formula  theory  net magnetic moment μ [Bohr magnetons per atom]
hexagonal FeTe  PBE+D2  1.0